We ran HSE06 hybrid DFT on the (010) surface of Al2O3 in P21/c (6.0 Å film) and found that its ionization potential is 8.7 eV.

When Mn3Ga4(0001) in R-3m (slab thickness = 13.0 Å) is calculated with HISS, the magnetic moment is 1.6 μB/atom.

When AuGaS2 in Cc is calculated with PET-MAD-S 1.6+D3(BJ) (machine-learned potential), the lowest optical phonon at the zone centre (negative if imaginary) is 59.53 cm⁻¹.

When Mg4MnPd5(110) in P4/mmm (slab thickness = 6.4 Å) is calculated with HSE12s (remark: not the ground state; doubtful: it includes the strain energy of another functional's geometry), the surface energy is 1.2 J/m2.

When Ti2V2GaS8 in Imm2 is calculated with r2SCAN meta-GGA, the density of states within about 0.4 eV of the Fermi level is 0.255 states/eV per atom, the spin polarisation near the Fermi level is 54.88 % and the largest spin moment on one atom is 1.769 μB.

We ran r2SCAN meta-GGA on Ga substituting for Pb in CsPbBr3 in R-3c (1 in 6) and found that its lattice constant a is 8.301 Å, its lattice constant c is 19.85 Å, its mean distance from the doped site to its 6 nearest neighbours is 2.738 Å and its change in volume per atom is -3.615 %.

When a (010)-oriented film of CaMg5Sn6 (approximately 14 Å in thickness, {110}-oriented in the parent tetragonal frame, silver in place of the outermost magnesium) is calculated with GGA-PBEsol, the mean distance to the nearest neighbour is 3.016 Å, the height between the outermost atoms is 11.91 Å and the distance from a replaced site to the nearest atom of the rest of the film is 2.860 Å.

When Nb2Ir2GaSb in I-42d is calculated with PBE0, the volume is 19 Å³/atom.

When a (10-10)-oriented film of Nb2IrAl3 (thickness: approx. 9 Å, indexing: ordered cell, substitution: Co for outermost Al) is calculated with GGA-PBEsol, the mean distance to the nearest neighbour is 2.580 Å, the height between the outermost atoms is 7.351 Å and the distance from a replaced site to the nearest atom of the rest of the film is 2.411 Å.

When a strontium-on-barium substitution (Sr_Ba) in Ba3Mg4Zn4 in I-42m (sublattice concentration 1/9) is calculated with GGA-PBEsol, the density of states within about 0.4 eV of the Fermi level is 0.804 states/eV per atom.

We ran PBEsol+DMFT on Cr substituting for Sn in 2H-SnS2 in P-3m1 (1 in 9) and found that its largest lasting moment of a d shell in the paramagnet is 3.093 μB and its largest instantaneous moment of a d shell is 3.332 μB.

When HfZr2Ru3(10-10) in P-3m1 (slab thickness = 11.8 Å) is calculated with r²SCAN+rVV10+SOC, the work function is 3.5 eV.